boundary diffusion of P along the commensurate (coincidence) Rh(111)/3C-SiC(111) interface, Si termination, matched at 4:3 surface cells, rotated by 30°, SiC strained by 0.7% and 0.7% / PBEsol (remark: the same calculation in r2SCAN missed its lab check; an idealized interface) / migration barrier of the pair of substitutional P and a vacancy on Rh sites (along [-101]): 0.69 eV / migration barrier of the pair of substitutional P and a vacancy on Rh sites (along [1-21]): 0.69 eV / migration barrier of the P interstitial or interstitialcy (along [-101]): 1.35 eV / migration barrier of the P interstitial or interstitialcy (along [1-21]): 1.35 eV